[r²SCAN+rVV10] non-crystalline HfO₂ with 6.7 surface OH groups per square nanometer, reaction Hf(NEtMe)4 → HfC12H32N4(H)* (in which the surface's O-H bond parts, with what it took from the surface in brackets; Hf(NEtMe)4 = tetrakis(ethylmethylamido)hafnium) at a full inhibitor layer of bis(dimethylamino)dimethylsilane (bound by SiMe2(NMe2)2 + H* → SiC4H12N* + C2H7N; 1.7 per nm²), less one molecule per cell,, supercell area of 1.19 nm² (remark: one patch of a glass that a learned potential made): reacting N-H distance at the transition state = 1.30 Å, reacting O-H distance at the transition state = 1.21 Å, reacting Hf-O distance at the transition state = 4.20 Å